Calculated properties

clean Ru(0001) vs. a-Si3N4, σ(NH2) = 4.3 nm⁻², σ(NH) = 4.3 nm⁻², initial uptake of tricarbonyl(trimethylenemethane)ruthenium after the inhibitor bis(dimethylamino)dimethylsilane (100 Pa; a full layer wherever it stays), precursor partial pressure 10 Pa by transition-state theory on rev-vdW-DF2//r²SCAN+rVV10 (no better than guessing on published processes) (remark: this method missed its lab check on sticking probabilities; first steps on ideal surfaces, not a film's selectivity; one patch of a glass that a learned potential made; the limits are for a further step that takes 1 s or no time; the slab has a lower form; this approach missed its lab check on selectivity; uptake on Ru(0001) may be too high) → lower bound on the orders of magnitude by which uptake is faster on Ru(0001) than on Si3N4 at 150 °C -2.8, lower bound on the orders of magnitude by which uptake is faster on Ru(0001) than on Si3N4 at 250 °C -2.4, lower bound on the orders of magnitude by which uptake is faster on Ru(0001) than on Si3N4 at 350 °C -2.1, upper bound on log10 of the uptake-rate ratio, Ru(0001) to Si3N4, at 150 °C 2.4, upper bound on log10 of the uptake-rate ratio, Ru(0001) to Si3N4, at 250 °C 3.1, upper bound on log10 of the uptake-rate ratio, Ru(0001) to Si3N4, at 350 °C 2.5